DFT results

r2SCAN+U run on MgFeV(P2O7)2 [P1], at 600 K finished: phonon frequency below which 50% of the heat is carried = 60 cm⁻¹, phonon frequency below which 90% of the heat is carried = 232 cm⁻¹